Relaxed structures from a DFT study of Au on Ga's site at the As core of the Frank partial of vacancy type in GaAs (F-43m)

They can include metastable forms and reference structures, such as a clean host or a free molecule. Learned potentials proposed many of the starting structures, and made any amorphous part.

The defect in the dipole's cell (As308AuGa307, charge +2, net moment 0.4 μB), relaxed in r2SCAN:
616
Lattice="21.3215 -21.2769 -1.8854 20.0624 21.2769 1.9412 0 0 16.0337" pbc="T T T"
Ga 10.258 -3.602 -0.063
As 23.965 -11.876 0.048
Ga 26.284 -11.048 0.029
As 26.286 -8.589 0.032
As 19.373 -8.49 0.047
Ga 21.697 -7.751 0.044
Ga 28.534 -7.627 0.008
As 33.069 -7.467 0.04
Ga 14.805 -7.361 0.034
Ga 7.859 -6.63 0.034
As 21.704 -5.305 0.04
As 28.507 -5.216 0.022
As 14.831 -4.919 0.015
Ga 24.007 -4.544 0.036
Ga 17.185 -4.312 0.043
As 7.897 -4.163 0.019
Ga 30.551 -3.89 0.037
Ga 3.337 -2.959 0.025
As 24.105 -2.109 0.03
Ga 29.543 -1.699 0.034
Ga 26.369 -1.223 0.018
As 3.474 -0.478 0.039
Ga 12.562 -0.538 0.003
As 37.704 -0.351 0.048
As 19.099 -18.337 0.09
Ga 21.485 -17.577 0.093
As 21.581 -15.114 0.07
Ga 23.94 -14.341 0.058
Ga 16.945 -14.09 0.07
As 16.996 -11.621 0.056
Ga 19.344 -10.941 0.056
Ga 12.432 -10.39 0.067
As 12.44 -7.931 0.072
Ga 35.27 -6.262 0.058
As 35.274 -3.735 0.053
Ga 37.632 -2.847 0.056
As 17.236 -1.891 0.057
Ga 19.558 -1.159 0.052
Au 11.3 4.205 0.461
As 12.588 1.866 0.877
Ga 9.506 7.471 1.796
Ga 7.417 3.538 1.933
As 7.38 6.131 1.94
As 9.556 9.962 1.869
Ga 11.684 11.314 1.925
Ga 27.466 -14.307 2.023
As 27.475 -11.803 2.037
Ga 29.691 -10.651 2
As 22.835 -8.585 2.047
As 15.917 -8.248 2.045
As 29.762 -8.183 2.025
Ga 25.146 -7.771 2.038
As 8.956 -7.554 2.045
Ga 11.306 -6.949 2.045
Ga 31.886 -6.794 2.043
As 25.146 -5.319 2.038
As 18.291 -5.175 2.045
As 11.311 -4.459 2.037
Ga 20.609 -4.449 2.045
Ga 27.405 -4.394 2.025
As 31.884 -4.277 2.041
Ga 13.709 -4.055 2.002
As 4.484 -3.842 2.027
Ga 6.866 -3.179 2.031
Ga 34.052 -2.931 2.049
As 20.692 -2.011 2.041
As 27.728 -1.962 2.027
As 13.669 -1.632 1.974
Ga 23.003 -1.246 2.039
Ga 16.073 -1.052 2.038
As 7.126 -0.685 2.022
As 34.065 -0.303 2.04
Ga 4.785 0.31 2.02
Ga 31.878 0.995 2.029
As 23.004 1.182 2.033
Ga 25.312 1.955 2.027
Ga 18.527 2.113 2.045
As 4.977 2.807 2.013
As 32.159 3.48 2.02
Ga 34.543 4.037 2.021
As 25.316 4.364 2.022
As 18.55 4.54 2.045
Ga 27.661 4.934 2.018
Ga 20.843 5.316 2.027
As 34.652 6.526 2.008
As 27.733 7.369 2.003
As 14.116 7.693 1.983
As 20.856 7.753 2
Ga 30.112 7.873 2.004
Ga 23.172 8.489 1.999
Ga 16.365 8.605 1.99
As 30.126 10.332 1.993
As 23.191 10.931 1.984
As 16.316 11.04 1.968
Ga 25.531 11.612 1.986
Ga 18.621 11.878 1.972
As 25.558 14.057 1.973
As 18.633 14.33 1.96
Ga 20.972 15.109 1.966
As 21.031 17.566 1.957
As 22.674 -18.404 2.101
Ga 17.933 -17.482 2.091
As 25.12 -15.151 2.065
As 18.06 -15.001 2.075
Ga 20.422 -14.272 2.073
As 20.475 -11.807 2.061
As 13.546 -11.325 2.06
Ga 22.812 -11.044 2.052
Ga 15.898 -10.703 2.059
Ga 18.268 -7.613 2.051
Ga 38.942 0.46 2.05
As 16.247 1.34 2.05
Ga 14.034 5.318 2.249
As 11.643 4.85 2.897
As 12.745 1.569 3.399
As 10.838 6.995 3.769
As 19.957 20.88 3.948
Ga 26.275 -11.047 4.043
Ga 12.439 -10.381 4.049
As 26.28 -8.587 4.044
As 12.444 -7.923 4.026
Ga 28.514 -7.598 4.025
Ga 14.807 -7.347 4.046
As 28.496 -5.197 4.035
As 14.828 -4.902 4.026
Ga 24.013 -4.548 4.046
Ga 17.186 -4.313 4.045
Ga 30.55 -3.888 4.044
Ga 3.339 -2.958 4.024
As 24.107 -2.113 4.048
As 17.246 -1.891 4.021
Ga 29.542 -1.699 4.012
Ga 19.567 -1.159 4.032
Ga 26.374 -1.232 4.045
Ga 12.665 -0.767 4.044
As 3.481 -0.476 4
Ga 1.147 0.401 3.995
As 30.538 0.497 4.037
Ga 35.356 0.521 4.036
As 26.407 1.15 4.043
Ga 21.885 2.027 4.034
Ga 15.079 2.133 4.005
As 35.615 3.053 4.03
Ga 3.747 3.649 3.986
As 28.745 4.121 4.041
As 21.933 4.461 4.036
Ga 31.132 4.483 4.036
Ga 24.24 5.201 4.04
As 31.215 6.944 4.013
Ga 33.58 7.489 4.014
As 24.284 7.63 4.002
As 17.461 7.791 4.01
Ga 12.914 8.332 3.96
Ga 26.624 8.285 3.986
Ga 19.757 8.6 4.01
As 12.896 10.749 3.954
As 26.647 10.719 3.984
As 19.754 11.043 3.983
Ga 29.021 11.261 3.994
Ga 15.14 11.793 3.969
Ga 22.08 11.803 3.986
As 15.146 14.263 3.954
As 22.113 14.256 3.973
Ga 24.464 14.967 3.979
Ga 17.465 15.139 3.962
As 17.495 17.605 3.951
Ga 19.862 18.405 3.957
As 19.1 -18.336 4.099
Ga 21.487 -17.577 4.102
As 21.579 -15.114 4.081
Ga 23.936 -14.341 4.071
Ga 16.945 -14.094 4.077
As 23.959 -11.876 4.06
As 16.997 -11.625 4.064
Ga 19.347 -10.942 4.065
As 19.375 -8.49 4.056
Ga 21.702 -7.753 4.053
As 33.064 -7.452 4.057
Ga 7.854 -6.634 4.053
Ga 35.27 -6.253 4.067
As 21.708 -5.306 4.05
As 7.889 -4.164 4.055
As 35.273 -3.729 4.054
Ga 10.255 -3.642 4.146
Ga 37.631 -2.843 4.065
As 37.702 -0.348 4.053
Ga 8.212 0.1 4.129
As 19.585 1.271 4.06
As 8.539 2.596 4.062
Ga 17.499 5.365 4.073
As 15.243 4.509 4.152
Ga 10.994 3.007 4.378
As 10.329 -1.219 4.769
Ga 28.621 1.83 4.797
Ga 9.509 7.388 5.841
As 7.333 6.156 5.915
As 9.578 9.914 5.859
As 27.479 -11.801 6.046
Ga 29.694 -10.648 5.982
As 29.764 -8.178 6.019
Ga 13.741 -4.016 6.04
As 4.458 -3.845 6.035
As 27.749 -1.967 6.048
As 13.866 -1.571 6.016
Ga 22.976 -1.256 6.047
As 34.125 -0.331 6.049
Ga 4.648 0.341 6.025
Ga 31.936 0.874 6.039
As 22.95 1.172 6.044
Ga 25.232 1.915 6.035
As 4.939 2.824 6.002
As 32.156 3.416 6.028
Ga 7.355 3.609 6.022
Ga 34.528 4.028 6.033
As 25.357 4.346 6.026
Ga 27.686 5.066 6.022
As 34.65 6.519 6.021
As 14 7.513 5.979
As 27.72 7.465 6.01
As 20.879 7.746 6.008
Ga 30.116 7.891 6.011
Ga 16.264 8.52 6.002
Ga 23.189 8.492 6.007
As 30.134 10.346 6
As 23.196 10.931 5.992
As 16.283 10.982 5.976
Ga 11.675 11.334 5.95
Ga 25.539 11.593 5.995
Ga 18.595 11.849 5.983
As 25.559 14.044 5.986
As 18.621 14.31 5.969
Ga 20.964 15.1 5.973
As 21.03 17.561 5.962
As 22.678 -18.401 6.112
Ga 17.932 -17.48 6.099
As 25.126 -15.145 6.08
As 18.06 -14.999 6.085
Ga 20.421 -14.27 6.084
Ga 27.476 -14.306 6.062
As 20.476 -11.805 6.072
As 13.536 -11.303 6.068
Ga 22.813 -11.042 6.067
Ga 15.896 -10.708 6.066
As 22.838 -8.583 6.06
As 15.912 -8.255 6.052
Ga 25.15 -7.771 6.054
As 8.971 -7.568 6.052
Ga 18.263 -7.616 6.058
Ga 11.354 -7.085 6.059
Ga 31.88 -6.773 6.054
As 25.149 -5.319 6.053
As 18.282 -5.178 6.053
As 11.403 -4.655 6.054
Ga 20.601 -4.454 6.052
Ga 27.412 -4.399 6.052
As 31.88 -4.259 6.054
Ga 6.822 -3.167 6.056
Ga 34.066 -2.941 6.059
As 20.658 -2.018 6.051
Ga 16.218 -1.039 6.051
As 6.909 -0.635 6.078
Ga 38.949 0.46 6.058
As 16.129 1.366 6.076
Ga 18.451 2.119 6.054
As 18.56 4.543 6.088
Ga 20.855 5.307 6.051
Ga 14.004 5.063 6.159
As 12.076 3.476 6.58
As 10.36 -1.191 7.296
Ga 28.621 1.832 7.271
Ga 12.694 -0.622 7.938
As 10.676 6.912 7.876
As 14.833 -4.922 8.043
As 7.905 -4.166 8.036
Ga 10.266 -3.62 7.958
Ga 3.341 -2.952 8.041
Ga 26.368 -1.226 8.036
Ga 8.317 0.212 7.955
Ga 1.145 0.403 8.031
As 30.536 0.497 8.038
As 26.407 1.156 8.031
As 19.581 1.265 8.049
As 35.615 3.051 8.037
Ga 3.751 3.656 8.004
As 28.743 4.128 8.012
As 21.955 4.455 8.048
Ga 31.133 4.485 8.016
Ga 24.256 5.198 8.018
As 31.215 6.946 8.015
Ga 33.577 7.504 8.019
As 24.285 7.628 8.016
As 17.472 7.802 7.998
Ga 12.835 8.217 7.966
Ga 26.624 8.281 8.032
Ga 19.768 8.602 8.001
As 12.871 10.673 7.951
As 26.644 10.714 8.01
As 19.758 11.045 7.988
Ga 29.016 11.253 8.005
Ga 15.112 11.766 7.969
Ga 22.082 11.804 7.992
As 15.136 14.25 7.959
As 22.109 14.255 7.98
Ga 24.458 14.964 7.983
Ga 17.458 15.134 7.968
As 17.495 17.604 7.957
Ga 19.867 18.407 7.964
As 19.98 20.885 7.954
As 19.097 -18.336 8.105
Ga 21.482 -17.574 8.11
As 21.582 -15.111 8.09
Ga 23.94 -14.337 8.088
Ga 16.947 -14.088 8.088
As 23.968 -11.874 8.072
As 16.996 -11.618 8.076
Ga 26.289 -11.049 8.064
Ga 19.345 -10.939 8.074
Ga 12.434 -10.391 8.085
As 26.29 -8.59 8.059
As 19.372 -8.486 8.066
As 12.441 -7.932 8.091
Ga 21.698 -7.75 8.063
Ga 28.541 -7.636 8.053
Ga 14.807 -7.364 8.057
As 33.062 -7.45 8.06
Ga 7.862 -6.636 8.051
Ga 35.268 -6.256 8.076
As 21.702 -5.303 8.059
As 28.511 -5.223 8.055
Ga 24.006 -4.544 8.054
Ga 17.188 -4.32 8.061
Ga 30.552 -3.89 8.065
As 35.273 -3.731 8.07
Ga 37.631 -2.846 8.073
As 24.101 -2.109 8.051
As 17.242 -1.899 8.082
Ga 29.541 -1.7 8.059
Ga 19.564 -1.165 8.07
As 3.481 -0.467 8.051
As 37.702 -0.35 8.064
Ga 35.356 0.519 8.062
Ga 21.881 2.022 8.055
As 8.554 2.849 8.068
Ga 17.46 5.382 8.095
Ga 15.102 2.129 8.165
As 15.195 4.531 8.183
Ga 10.612 4.459 8.271
As 12.714 1.767 8.498
Ga 9.439 7.59 9.842
As 9.521 10.04 9.915
Ga 11.678 11.34 9.945
Ga 27.403 -4.393 10.049
Ga 13.713 -4.041 10.033
As 4.494 -3.83 10.042
Ga 6.88 -3.164 10.039
As 27.726 -1.96 10.049
As 13.665 -1.619 10.017
As 7.154 -0.649 10.024
Ga 4.789 0.319 10.03
Ga 31.879 0.995 10.045
Ga 25.309 1.956 10.047
As 4.937 2.82 10.03
As 32.159 3.48 10.036
Ga 34.544 4.037 10.039
As 25.318 4.364 10.044
Ga 27.663 4.933 10.038
Ga 20.868 5.316 10.049
As 7.342 6.189 9.974
As 34.653 6.527 10.025
As 27.734 7.368 10.021
As 14.102 7.669 9.961
As 20.865 7.753 10.016
Ga 30.114 7.871 10.021
Ga 23.179 8.491 10.015
Ga 16.352 8.6 9.994
As 30.128 10.33 10.01
As 23.195 10.933 10
As 16.309 11.037 9.978
Ga 25.534 11.613 10.003
Ga 18.618 11.877 9.988
As 25.561 14.059 9.99
As 18.634 14.33 9.975
Ga 20.974 15.111 9.983
As 21.035 17.57 9.973
As 22.663 -18.405 10.118
Ga 17.934 -17.482 10.109
As 25.122 -15.151 10.097
As 18.06 -15.001 10.093
Ga 20.422 -14.272 10.094
Ga 27.47 -14.308 10.097
As 20.474 -11.807 10.08
As 27.478 -11.806 10.08
As 13.546 -11.323 10.079
Ga 22.811 -11.044 10.075
Ga 15.898 -10.698 10.08
Ga 29.707 -10.68 10.092
As 22.834 -8.585 10.067
As 15.913 -8.241 10.073
As 29.769 -8.204 10.079
Ga 25.145 -7.771 10.061
As 8.96 -7.555 10.061
Ga 18.265 -7.61 10.072
Ga 11.309 -6.945 10.065
Ga 31.888 -6.803 10.079
As 25.144 -5.319 10.058
As 18.284 -5.17 10.072
As 11.315 -4.454 10.063
Ga 20.604 -4.447 10.066
As 31.886 -4.283 10.067
Ga 34.053 -2.934 10.07
As 20.683 -2.009 10.069
Ga 22.996 -1.245 10.06
Ga 16.072 -1.065 10.066
As 34.065 -0.304 10.058
Ga 38.939 0.461 10.065
As 23 1.183 10.06
As 16.262 1.324 10.111
Ga 18.535 2.105 10.075
Ga 7.327 3.616 10.053
As 18.584 4.533 10.07
Ga 14.017 5.282 10.18
As 11.572 4.803 10.595
As 12.686 1.621 11.359
As 10.853 6.916 11.703
Ga 12.91 8.305 11.944
As 12.443 -7.918 12.046
Ga 3.337 -2.959 12.038
Ga 29.542 -1.698 12.036
As 3.474 -0.478 12.003
Ga 1.141 0.399 12.006
Ga 15.008 2.146 12.021
As 35.615 3.053 12.047
Ga 3.728 3.649 12.024
As 31.216 6.944 12.032
Ga 33.581 7.49 12.032
As 24.284 7.631 12.021
As 17.46 7.798 12.012
Ga 26.624 8.285 12.004
Ga 19.757 8.603 12.019
As 12.89 10.73 11.955
As 26.648 10.72 12.001
As 19.756 11.047 11.997
Ga 29.023 11.26 12.011
Ga 15.133 11.785 11.98
Ga 22.083 11.807 12.001
As 15.144 14.258 11.967
As 22.118 14.262 11.989
Ga 24.471 14.975 11.995
Ga 17.463 15.137 11.977
As 17.494 17.604 11.966
Ga 19.861 18.405 11.972
As 19.953 20.881 11.959
As 19.1 -18.338 12.117
Ga 21.486 -17.581 12.126
As 21.579 -15.117 12.102
Ga 23.937 -14.346 12.101
Ga 16.944 -14.096 12.094
As 23.958 -11.88 12.083
As 16.996 -11.626 12.082
Ga 26.272 -11.048 12.075
Ga 19.344 -10.942 12.083
Ga 12.44 -10.377 12.067
As 26.277 -8.587 12.068
As 19.373 -8.49 12.075
Ga 21.698 -7.752 12.071
Ga 28.511 -7.597 12.058
As 33.075 -7.485 12.078
Ga 14.802 -7.328 12.074
Ga 7.856 -6.631 12.065
Ga 35.271 -6.266 12.085
As 21.705 -5.305 12.068
As 28.495 -5.196 12.058
As 14.815 -4.876 12.066
Ga 24.008 -4.545 12.063
Ga 17.178 -4.303 12.075
As 7.89 -4.161 12.065
Ga 30.55 -3.888 12.066
As 35.274 -3.737 12.071
Ga 37.631 -2.846 12.081
As 24.103 -2.11 12.066
As 17.224 -1.881 12.067
Ga 19.549 -1.155 12.061
Ga 26.369 -1.228 12.062
Ga 12.66 -0.68 12.093
As 37.702 -0.35 12.069
As 30.54 0.497 12.054
Ga 35.357 0.52 12.053
As 26.408 1.154 12.061
As 19.569 1.276 12.103
Ga 21.873 2.027 12.064
As 8.479 2.61 12.075
As 28.746 4.123 12.06
As 15.224 4.528 12.111
As 21.933 4.461 12.065
Ga 31.134 4.483 12.054
Ga 24.241 5.201 12.064
Ga 17.482 5.371 12.062
Ga 10.252 -3.622 12.168
Ga 8.212 0.102 12.153
Ga 10.904 3.147 12.247
As 10.323 -1.198 12.799
Ga 28.624 1.83 12.815
Ga 9.623 7.166 13.893
As 9.638 9.775 13.91
Ga 29.721 -10.697 13.989
As 29.774 -8.214 14.029
Ga 4.625 0.326 14.036
As 4.923 2.803 14.019
As 32.157 3.416 14.046
Ga 34.529 4.027 14.05
As 25.356 4.347 14.048
Ga 27.686 5.068 14.042
As 7.366 6.083 13.956
As 34.65 6.518 14.039
As 27.719 7.467 14.028
As 14.019 7.55 13.967
As 20.868 7.746 14.023
Ga 30.117 7.892 14.029
Ga 16.274 8.537 14.006
Ga 23.181 8.491 14.023
As 30.135 10.348 14.019
As 23.193 10.93 14.008
As 16.289 10.993 13.987
Ga 11.685 11.284 13.972
Ga 25.537 11.593 14.011
Ga 18.599 11.855 13.997
As 25.559 14.045 14.002
As 18.624 14.314 13.983
Ga 20.965 15.102 13.989
As 21.029 17.562 13.976
As 22.681 -18.406 14.134
Ga 17.931 -17.483 14.117
As 25.144 -15.158 14.098
As 18.057 -15.002 14.102
Ga 20.418 -14.273 14.101
Ga 27.507 -14.329 14.08
As 20.472 -11.808 14.088
As 27.49 -11.819 14.062
As 13.535 -11.302 14.085
Ga 22.807 -11.042 14.083
Ga 15.894 -10.707 14.081
As 22.833 -8.583 14.076
As 15.912 -8.254 14.067
Ga 25.142 -7.767 14.069
As 8.969 -7.562 14.069
Ga 18.262 -7.615 14.077
Ga 11.353 -7.075 14.077
Ga 31.885 -6.795 14.066
As 25.146 -5.315 14.067
As 18.281 -5.178 14.073
As 11.396 -4.644 14.073
Ga 20.599 -4.452 14.07
Ga 27.404 -4.386 14.063
As 31.885 -4.275 14.068
Ga 13.719 -3.956 14.077
As 4.445 -3.858 14.051
Ga 6.805 -3.182 14.061
Ga 34.068 -2.949 14.075
As 20.655 -2.016 14.07
As 27.747 -1.957 14.06
As 13.812 -1.493 14.102
Ga 22.973 -1.254 14.065
Ga 16.177 -1.001 14.088
As 6.868 -0.672 14.064
As 34.127 -0.335 14.066
Ga 38.95 0.457 14.075
Ga 31.939 0.873 14.056
As 22.951 1.173 14.064
As 16.046 1.405 14.126
Ga 25.233 1.917 14.054
Ga 18.391 2.129 14.084
Ga 7.356 3.523 14.123
As 18.518 4.553 14.1
Ga 13.943 5.111 14.077
Ga 20.824 5.306 14.068
As 12.179 3.423 14.27
As 10.278 -1.166 15.327
Ga 28.624 1.833 15.287
As 10.858 6.658 15.949
Ga 8.181 0.23 15.965
Ga 1.145 0.399 16.05
As 26.411 1.157 16.046
As 8.663 2.687 16.037
Ga 3.761 3.638 16.03
As 28.745 4.129 16.029
Ga 31.134 4.486 16.033
Ga 24.243 5.199 16.034
As 31.215 6.947 16.032
Ga 33.576 7.505 16.036
As 24.279 7.629 16.032
As 17.458 7.801 16.014
Ga 12.868 8.176 15.991
Ga 26.62 8.282 16.049
Ga 19.755 8.598 16.017
As 12.888 10.642 15.974
As 26.642 10.715 16.026
As 19.752 11.041 16.004
Ga 29.015 11.258 16.022
Ga 15.118 11.757 15.988
Ga 22.077 11.798 16.009
As 15.14 14.242 15.977
As 22.103 14.249 15.997
Ga 24.45 14.956 16
Ga 17.46 15.132 15.985
As 17.495 17.602 15.974
Ga 19.867 18.406 15.98
As 19.981 20.883 15.97
As 30.538 0.498 16.054
Ga 35.358 0.518 16.078
As 19.568 1.272 16.056
Ga 21.872 2.024 16.067
As 35.615 3.049 16.054
As 21.937 4.458 16.061
Ga 17.391 5.377 16.106
Ga 14.969 2.207 16.215
As 15.091 4.598 16.184
